Computed values

trigonal Cs₂NaGdH₂F₄ [No. 164] | DFT-HSE06 | calculated electronic band gap 3.87 eV
cubic MnBe [No. 221] | DFT-r2SCAN | shear modulus G 109 GPa | E 262 GPa